Calculated properties

formula & space group & case & functional & remark & result \\
\hline
W2SeTe3 & P3m1 & -0.8% biaxial strain in the (0001) plane & PBE+D3(BJ) & without LO-TO splitting & highest optical phonon frequency at Γ 276 cm-1 \\
Ag5CuSn2 & Pmm2 & +4.5% shear strain between [010] and [100] & MACE-MPA-0 (machine-learned potential) & - & strain energy Es 2.008 meV atom⁻¹; shear stress σs 0.766 GPa \\